{"compound": "tetragonal In(110)/trigonal Rb2PtC2(10-10) interface", "method": "r²SCAN+rVV10", "remark": "this method failed a lab check: work of separation", "work of separation [J/m²]": 0.513}
{"compound": "cubic LiCl(100)/cubic Si(100) interface", "method": "r²SCAN+rVV10", "work of separation [J/m²]": 0.299, "shortest distance across [Å]": 2.32, "interface dipole [eV]": -1.14}
{"compound": "cubic KCl(100)/tetragonal HgI2(001) interface", "method": "r²SCAN+rVV10", "work of separation [J/m²]": 0.207, "shortest distance across [Å]": 3.79, "interface dipole [eV]": -0.309}
{"compound": "W(110)/SrHfO3(001) (orthorhombic perovskite structure) interface", "method": "r²SCAN+rVV10", "remark": "this method failed a lab check: a work of adhesion's change between two substrates", "work of separation [J/m²]": 1.90, "work of adhesion (at most twice the metal's surface energy) [J/m²]": 1.90, "contact angle [degrees]": 121}